HgIn3F3 (P21/m) | r2SCAN+rVV10 | product of resistivity and electron mean free path along the least favourable axis: 132 ×10⁻¹⁶ Ω m²
CrMnCo2 (P4/mmm) | r²SCAN | product of resistivity and electron mean free path along the least favourable axis: 12.5 ×10⁻¹⁶ Ω m² | spin polarization of the current: -36 %